Calculated properties

With r²SCAN+rVV10, we obtain for the Mo/o-ZrO₂/Mo stack in short circuit ((001)-oriented Pca2_1 film, (110)-oriented metal) (8 cation planes thick, bcc Mo strained to fit the film, abrupt single-domain model, polarization counted from cubic fluorite, with 1/2 O added and 1/2 H added for each outermost cation at its top interface, polarized away from the top interface, at the interface that the polarization points away from) (remark: not checked against measurements) an areal density of contacts between hydrogen in the film and molybdenum in the electrode of 7.5 per nm², a shortest distance from a film hydrogen atom to an electrode molybdenum atom of 1.80 Å, an interatomic distance averaged over H(film)···Mo(electrode) contacts of 1.90 Å, an areal density of contacts between oxygen in the film and molybdenum in the electrode of 27.5 per nm², a shortest distance from a film oxygen atom to an electrode molybdenum atom of 2.06 Å and an interatomic distance averaged over O(film)···Mo(electrode) contacts of 2.18 Å.